formula  symmetry  case  method  remark  result
Rb2CdZn2S4 (0 1 0)  C2/m, #12  5.8 Å film  HSE06  -  theoretical bandgap 1.40 eV
CuAu-ordered CuInS2  P-4m2, #115  Ag(Cu) defect, 25% Ag  HSE06  doubtful  unit-cell parameter c 5.620 Å; relative change in volume per atom 3.514 %
Ba2Au5Sb2As  P-4m2, #115  -  MS0  doubtful  density of electronic states g(E) within roughly 0.4 eV on either side of the Fermi level 0.298 states/eV per atom
InAl2N2As  Cm  C substituting for N (site 1 of 4), 1 in 12  optB88-vdW  -  density of electronic states g(E) within roughly 0.4 eV on either side of the Fermi level 0.067 states/eV per atom
Ag2CdSiSSe3 (0 1 0)  Cm, #8  4.1 Å film  r²SCAN+D3(BJ)-ATM  -  IP 5.69 eV
Al4GaB5P8As2  Cm, #8  -  r2SCAN  -  E_form -0.25 eV/atom
Ba2LuIrO6  Fm-3m, #225  Pb(Ir) defect, 1 in 4  vdW-DF-C09  -  density of electronic states g(E) within roughly 0.4 eV on either side of the Fermi level 0.354 states/eV per atom; spin polarisation near the Fermi level -25.82 %; net magnetic moment of the simulation cell (spin only) 5.95 μ_B; maximum atom-resolved spin moment 0.990 μ_B
Ca4Zn3In (1 0 0)  I4/mmm, #139  13.0 Å film  PBEsol  -  density of electronic states g(E) within roughly 0.2 eV on either side of the Fermi level 0.714 states/eV per atom
Ca5Zn4Ge  -  slab model of the (110) surface, about 10 Å thick (on the ordered crystal's own axes)  r2SCAN  -  electron work function 3.12 eV
Ga2AlAsSb2  Pm, #6  Mg(Ga) defect (site 1 of 4), 1 in 8  r²SCAN+D3(BJ)-ATM  -  energy of substitution 0.59 eV
Ga5As3Se3  Pmm2, #25  Hg(Ga) defect (next to 3 As and 1 Se), 1 in 30  LDA  doubtful: it includes the strain energy of another functional's geometry  energy of substitution 1.31 eV
Lu2Te3  Fddd, #70  V(Lu)^{0} defect (site 1 of 2), 40-atom cell, Te-rich  PBEsol  doubtful  energy of formation 2.09 eV
tiemannite (HgSe)  -  Hf(Hg) defect, 1 in 16  HSE06  -  theoretical E_LUMO − E_HOMO 0.000 eV
CaPdP  Pmc21, #26  -  r2SCAN  -  cell parameter a 4.287 Å; unit cell dimension b 8.371 Å; unit-cell parameter c 6.624 Å; density ρ 4.959 g cm⁻³; average nearest-neighbor distance 2.546 Å; mean interatomic distance between calcium and its 10 nearest neighbouring atoms 3.093 Å
Ti2Ru3Ni2Al3 (1 0 0)  C2/m, #12  11.9 Å film  r2SCAN  -  surface formation energy 2.44 J m-2
LiErS2 (11-20)  R-3m, #166  3.9 Å film  PBEsol+SOC  -  CBM depth below vacuum 5.10 eV